Calculated properties

| Crystal | Symmetry | Case | Method | Mean atomic volume [Å^3/atom] |
|---|---|---|---|---|
| TaWMo2 intermetallic | P2/m | biaxially strained by -2% in the (001) plane | revPBE | 16.3 |
| Fe5Co6Pt2Ni intermetallic | P4mm | +3% [110] uniaxial strain | DFT-PBEsol | 11.6 |
| LiNbSe3 (lithium niobium selenide) | R-3c | at a pressure of 16 GPa | DFT-PBEsol | 18.4 |
| GeAsO3 | Fm-3m | - | AM05 | 11.5 |
| In3PSb2 | I-4m2 | - | RPBE | 34.4 |
| YTaBr2Cl6 | P1 | - | PET-MAD-S 1.6+D3(BJ) (machine-learned potential) | 29.2 |
| YScN2 (yttrium scandium nitride) | P4/mmm | - | WC | 12.9 |
| MoSSe | P-6m2 | -0.75% biaxial strain in the (0001) plane | DFT (LDA) | 18.0 |